Calculated properties

orthorhombic MgTiPd2 (Cmmm) by r²SCAN -> average DOS within approximately ±0.2 eV of the Fermi level 0.681 states/eV per atom
monoclinic molybdenum diarsenide (C2/m), ε_biax = +3.6% in the (001) plane by r²SCAN -> average DOS within approximately ±0.2 eV of the Fermi level 0.452 states/eV per atom, strain energy 34.55 meV per atom, mean biaxial stress (tension positive) 8.398 GPa